* NaLiAg2HfS4 (P-42m), +2% biaxial strain in the (001) plane: PET-OMat-S (machine-learned potential) E_strain 4.116 meV atom⁻¹, mean in-plane stress σ_∥ (positive = tensile) 1.269 GPa
* Mn-Fe-Ni compound Mn3FeNi2 (P4/mmm), +3% biaxial strain in the (110) plane: SevenNet-l3i5 (machine-learned potential) E_strain 24.50 meV atom⁻¹, mean in-plane stress σ_∥ (positive = tensile) 10.30 GPa
* cubic perovskite KTaO3, +1% uniaxial strain along [110]: DFT-r2SCAN E_strain 1.099 meV atom⁻¹, uniaxial stress σ (positive in tension) 3.006 GPa
* Ga4AlAs3Sb2 (R3m), -2.4% biaxial strain in the (10-10) plane: PET-OMAD-S+D3(BJ) (machine-learned potential) E_strain 10.57 meV atom⁻¹, mean in-plane stress σ_∥ (positive = tensile) -2.975 GPa
* InAl3P3As (Pmm2), +1.5% biaxial strain in the (001) plane, other dimensions held: GFN1-xTB (tight binding) E_strain 4.689 meV atom⁻¹, mean in-plane stress σ_∥ (positive = tensile) 2.144 GPa
* HgB2C8N8 (P-3m1), +1.5% biaxial strain in the (0001) plane: PET-MAD-S 1.6+D3(BJ) (machine-learned potential) E_strain 0.803 meV atom⁻¹, mean in-plane stress σ_∥ (positive = tensile) 0.528 GPa
* ordered Ga0.2Al0.8N (I4/m), +1% uniaxial strain along [001]: PET-OMAD-S (machine-learned potential) E_strain 0.857 meV atom⁻¹, uniaxial stress σ (positive in tension) 3.100 GPa
* InGa3P3Sb (R3m), +1% biaxial strain in the (0001) plane: DFT-r2SCAN E_strain 2.237 meV atom⁻¹, mean in-plane stress σ_∥ (positive = tensile) 1.491 GPa
* TiSiC2 (P-4m2), -1% uniaxial strain along [001]: DFT-PBEsol E_strain 0.773 meV atom⁻¹, uniaxial stress σ (positive in tension) -2.034 GPa
* LaLu3N2Se2F2 (Cm), +1% biaxial strain in the (010) plane, other dimensions held: DFT-PBEsol E_strain 1.761 meV atom⁻¹, mean in-plane stress σ_∥ (positive = tensile) 1.485 GPa
* scandium aluminum nitride ScAl2N3 (P-6m2), +1.5% uniaxial strain along [1-100]: DFT-PBEsol E_strain 1.203 meV atom⁻¹, uniaxial stress σ (positive in tension) 2.453 GPa
* yttrium indium nitride Y5InN6 (P2/m), +1.6% biaxial strain in the (010) plane: r2SCAN+D3(BJ) E_strain 8.199 meV atom⁻¹, mean in-plane stress σ_∥ (positive = tensile) 5.660 GPa
* rock-salt CdS, +0.5% uniaxial strain along [111]: PBEsol+D3 E_strain 0.135 meV atom⁻¹, uniaxial stress σ (positive in tension) 0.446 GPa
* nickel palladium silver oxide NiPdAg2O4 (P2/m), +2% biaxial strain in the (001) plane: PBEsol+U E_strain 4.820 meV atom⁻¹, mean in-plane stress σ_∥ (positive = tensile) 3.338 GPa
* ordered Sc0.75Al0.25N (I4/mmm), +0.5% biaxial strain in the (001) plane: mBEEF E_strain 0.764 meV atom⁻¹, mean in-plane stress σ_∥ (positive = tensile) 2.012 GPa
* barium lanthanum niobium oxide Ba2LaNbO6 (C2/m), +1% uniaxial strain along [010]: vdW-DF-C09 E_strain 0.722 meV atom⁻¹, uniaxial stress σ (positive in tension) 1.436 GPa
* calcium copper arsenide CaCu4As2 (R-3m), +6.75% shear strain between [0001] and [1-100]: PET-OMAD-S (machine-learned potential) E_strain 4.514 meV atom⁻¹, shear stress component 1.454 GPa
* wurtzite GaN (P6_3mc), +2% biaxial strain in the (10-10) plane: PET-MAD-S 1.6 (machine-learned potential) E_strain 11.00 meV atom⁻¹, mean in-plane stress σ_∥ (positive = tensile) 7.448 GPa
* thortveitite-type In2Si2O7, +2% uniaxial strain along [001], other dimensions held: r2SCAN+D3(BJ) E_strain 3.598 meV atom⁻¹, uniaxial stress σ (positive in tension) 4.808 GPa
* In2Ga6Se7S (P3m1), +0.5% biaxial strain in the (0001) plane: r2SCAN+D3(BJ) E_strain 0.447 meV atom⁻¹, mean in-plane stress σ_∥ (positive = tensile) 0.561 GPa
* copper gallium aluminum selenide Cu2GaAlSe4 (I-4), +1.8% shear strain between [110] and [001]: DFT-r2SCAN E_strain 0.961 meV atom⁻¹, shear stress component 0.788 GPa
* zinc-blende AlN, +2.4% shear strain between [001] and [110]: AM05 E_strain 3.396 meV atom⁻¹, shear stress component 4.325 GPa
* 15R-SiC (R3m), +1.6% biaxial strain in the (11-20) plane: non-SCC DFTB (tight binding) E_strain 7.709 meV atom⁻¹, mean in-plane stress σ_∥ (positive = tensile) 6.800 GPa
* ordered GaP0.75As0.25 (P3m1), +0.5% biaxial strain in the (11-20) plane: DFT-PBEsol E_strain 0.568 meV atom⁻¹, mean in-plane stress σ_∥ (positive = tensile) 0.875 GPa